single In adatom at a close-packed step of Ag(100) | transition-state theory on PBEsol with r²SCAN+rVV10's prefactor (remark: the same calculation in r2SCAN+rVV10 missed its lab check on barriers) | edge-diffusion jump rate per path along the base of the step at 25 °C 1.5e+08 s⁻¹ | edge-diffusion jump rate per path along the base of the step at 100 °C 1e+09 s⁻¹ | edge-diffusion jump rate per path along the base of the step at 250 °C 9e+09 s⁻¹ | edge-diffusion jump rate per path along the base of the step at 400 °C 3e+10 s⁻¹